Simulation summary

formula & case & functional & remark & core-level W 4f7/2 binding energy (from the Fermi level, calibrated to one measured line) [eV] & core-level W 4f7/2 binding-energy shift (relative to the substrate's own line) [eV] & initial-state part of the W 4f7/2 shift (relative to the substrate's own line) [eV] & final-state (screening) part of the W 4f7/2 shift (relative to the substrate's own line) [eV] \\
\hline
adsorbate-free W(110) & surface W atom (bonded to 10 W, and to 2 C and W of the adsorbate; level with the adsorbate-free surface's top heavy atom) beside the adsorbed product of the step W(CO)5* → W(CO)4* + CO* (earlier: W(CO)6 dissociates at its bond to CO), θ = 0.88 nm⁻² & r2SCAN ΔSCF on r2SCAN+rVV10 geometries & its lab check passed, but had no case like this; the product may have lower forms & 31.23 & -0.16 & -0.12 & -0.04 \\